Calculated properties

DFT (r2SCAN) gives the strontium nickel tungsten oxide Sr2NiWO6 (space group I4/m, #87) a D_calc of 6.99 g/cm^3 and an energy relative to competing phases of -35 meV per atom. In the lab, Sr2NiWO6 (tetragonal double perovskite, I4/m) shows a density of 6.97 g/cm³ (powder, nanostructure, 292 K, X-ray density, nanocrystalline, 49 nm crystallites, XRD Rietveld refinement).
r²SCAN+rVV10 predicts that Au3Pb2 (space group Fdd2) has a D_calc of 14.94 g/cm^3, an energy relative to competing phases of 16 meV per atom, an E_coh of 3.57 eV/atom and a DOS(EF) of 0.34 per eV per atom.
DFT (r2SCAN) predicts that Hf2GeP (space group P63/mmc, #194) has a D_calc of 10.03 g/cm^3, an energy relative to competing phases of 22 meV per atom, an E_coh of 6.04 eV/atom and a DOS(EF) of 0.54 per eV per atom.
DFT (r2SCAN) gives the ruthenium iridium oxide RuIr3O8 (space group Immm, #71) a D_calc of 10.55 g/cm^3, an energy relative to competing phases of -1 meV per atom, an E_coh of 5.22 eV/atom and a DOS(EF) of 0.42 per eV per atom.